Simulation summary

hydroxylated (110) face of rutile SnO2 with 4.7 terminal OH and 4.7 bridging OH per nm², reaction OH* + NH3 → NH2* + H2O (surface group's replacement), surface cell area 1.29 nm²; r2SCAN+rVV10 (remark: sensitive to the slab's thickness); Bader charge of the reacting Sn atom at the transition state 2.55 e; Bader charge of the reacting O atom at the transition state -1.29 e; Bader charge of the reacting N atom at the transition state -1.27 e; Bader charge of the reacting H atom at the transition state 0.61 e
α-cristobalite SiO2(101) with 4.9 single silanols per nm², reaction O-Sn(NMe2)3* + H2 → O-SnH(NMe2)2* + HNMe2 (co-reactant's ligand exchange; following O-H* + Sn(NMe2)4 → O-Sn(NMe2)3* + HNMe2; the grafted Sn is bonded to one O of the surface), 1.63 nm² cell; r2SCAN+rVV10 (remark: charges from the smooth valence density); Bader charge of the reacting Sn atom at the transition state 2.12 e; Bader charge of the reacting N atom at the transition state -1.18 e